First-principles data

[r²SCAN shifted to the HSE06 gap] Hf₂SrBaO₆ (I-42m, #121): long-wavelength index of refraction = 1.99, ion-clamped dielectric constant = 3.95, index of refraction at 589 nm = 2.02, birefringence Δn at long wavelengths = 0.013, optical birefringence at 589 nm = 0.014, constringence = 43